Formula; Symmetry; Case; Functional; Remark; Result
bare MgO(100); -; ligand transfer O* + SOCl2 → O-SOCl* + Cl*, which hands Cl to a top Mg atom (originally bonded to 5 O), 1.41 nm² cell; r2SCAN+rVV10; "not checked against measurements; the ligand ends on another atom"; reaction energy (from the separated reactants to the product) -1.10 eV
pristine (001) facet of C54-type TiSi2; -; "surface Si atom (bonded to 3 Si and 4 Ti, and to O of the adsorbate; level with the adsorbate-free surface's top heavy atom) beside intact adsorbed CF3COOH, adsorbed at a surface density of 0.64 × 10¹⁴ per cm²"; r2SCAN ΔSCF on r2SCAN+rVV10 geometries; "its lab check passed, but had no case like this; the thin slab distorts; the surface is metastable, as it has a lower form"; "core-level Si 2p3/2 binding energy (from the Fermi level, calibrated to one measured line) 99.83 eV; core-level Si 2p3/2 binding-energy shift (relative to the substrate's own line) 0.85 eV; initial-state part of the Si 2p3/2 shift (relative to the substrate's own line) 0.83 eV; final-state (screening) part of the Si 2p3/2 shift (relative to the substrate's own line) 0.02 eV"
gas-phase reaction BiH2(hmds) → BiH + SiMe3(NHSiMe3); -; hmds: bis(trimethylsilyl)amido; ωB97M(2)//PBE0-D3(BJ); "not checked against measurements; the products need a change of spin"; activation enthalpy at 298 K (one step) 139.2 kJ/mol
LuSi; Cmcm; 0.2 at.% excess Lu; PBEsol + transition-state theory with r2SCAN vibrations; "the same calculation in r2SCAN missed its lab check on diffusion in compounds; a lower path may exist"; "Arrhenius activation energy at 300 °C of the net-transport (not tracer) diffusivity of Lu (along c) 2.22 eV; log10 of the net-transport (not tracer) diffusivity of Lu in cm²/s at 100 °C (along c) -33.9; log10 of the net-transport (not tracer) diffusivity of Lu in cm²/s at 300 °C (along c) -23.4; log10 of the net-transport (not tracer) diffusivity of Lu in cm²/s at 400 °C (along c) -20.5"
Si(111) with a full layer of F, one on each top Si atom; -; "etch step (*Si)SiF3 → *SiF + SiF2(g) (SiF2 leaving; once the site has reacted with 2 F2), surface area of 1.15 nm² per cell"; HSE06-D3(BJ)//r2SCAN+rVV10 with a ωB97M-V cluster correction; "r2SCAN+rVV10 missed its lab check on desorption; an adsorbed atom starts beneath the surface"; "reaction energy (to the separated products) 1.59 eV; desorption energy of the gaseous product 0.38 eV"
a-In–Ga–Zn–O with cation ratio In:Ga:Zn = 2:2:1; -; "In atom (with a share of the trapped electrons; neighbours O at 2.11, 2.17 and 2.19 Å; nearest metal In at 2.91 Å; 3.69 Å from the defect) at interstitial H (charge -1; as a hydroxyl; nearest metals Zn at 2.5 Å, Ga at 2.5 Å, In at 2.8 Å, Zn at 2.8 Å and In at 3.0 Å)"; HSE06 on r2SCAN geometries; "such values missed their lab check, which had only other elements; a learned potential made the glass; metals trap two of the electrons, and in HSE06 such forms are almost never as stable as charge +1"; "quadrupole coupling C_Q of ¹¹⁵In 282 MHz; field-gradient asymmetry η 0.33"
free pair of neutral nitrogen and bromine atoms; -; zero of energy at infinitely separated atoms, lowest electronic state obtained; scalar-relativistic ωB97M-V; not checked against measurements; "interaction energy (0.4 Å apart) 991.4 eV; interaction energy (0.45 Å apart) 713.6 eV; interaction energy (0.5 Å apart) 526.0 eV; interaction energy (0.6 Å apart) 305.6 eV; interaction energy (0.7 Å apart) 187.1 eV; interaction energy (0.8 Å apart) 113.8 eV"
amorphous In-Ga-Zn oxide (In:Ga:Zn = 3:1:2); -; "O atom (bonded to 1 In, 1 Ga and 2 Zn; 3.76 Å from the defect) at interstitial H (charge -1; as a hydroxyl; nearest metals Zn at 2.3 Å, Zn at 2.5 Å, In at 2.8 Å, In at 2.8 Å and Zn at 2.9 Å)"; HSE06 on r2SCAN geometries; "such values missed their lab check; a learned potential made the glass; it may ionize in a larger cell; metals trap two of the electrons, and in HSE06 such forms are almost never as stable as charge +1"; quadrupole coupling C_Q of ¹⁷O -3.32 MHz
uncovered (110) face of tungsten; -; Hf atom (bonded to 4 O, and to W of the surface) of intact adsorbed Hf(OMe)4, adsorbed at a surface density of 0.88 × 10¹⁴ per cm²; PBEsol ΔSCF on r2SCAN+rVV10 geometries; "its lab check passed, but had no case like this; its calibration, in a metal, may not carry over; less sure for a transition metal in a compound"; core-level Hf 4f7/2 binding energy (from the Fermi level, calibrated to one measured line) 14.87 eV
wurtzite ZnO; P63mc; interstitial O, charge +1, C1 symmetry, local vibrational mode: the only one, mainly a stretch of O-O; DFT (r2SCAN); "its lab check passed, but had no case like this; a nearby empty level may soften the modes too much"; "harmonic wavenumber 1015 cm-1; harmonic wavenumber (¹⁸O in place of ¹⁶O at the defect's O) 986 cm-1; harmonic wavenumber (¹⁸O in place of ¹⁶O at an O 1.36 Å from the defect's O) 987 cm-1"
a-SiO2 with a surface OH coverage of 4.1 per nm²; -; reaction O-H* + SiH3(NiPr2) → O-SiH2(NiPr2)* + H2 (SiH3(NiPr2) = (diisopropylamino)silane), A = 1.45 nm² per cell; r2SCAN+rVV10; "not checked against measurements; one patch of a glass that a learned potential made; the slab has a lower form"; "reaction energy (from the separated reactants to the separated products) -1.54 eV; reaction energy (from the separated reactants to the separated products, with the surface annealed) -1.64 eV"
gaseous InH3(NCMe); -; name: (acetonitrile)trihydridoindium; binary-encounter-Bethe (BEB) theory on Hartree-Fock orbitals with an ωB97M-V threshold; not checked against measurements; "total electron-impact ionization cross section at 10 eV 0.228 Å²; total electron-impact ionization cross section at 12 eV 1.07 Å²; total electron-impact ionization cross section at 15 eV 2.36 Å²; total electron-impact ionization cross section at 20 eV 4.63 Å²; total electron-impact ionization cross section at 30 eV 7.98 Å²; total electron-impact ionization cross section at 50 eV 10.8 Å²"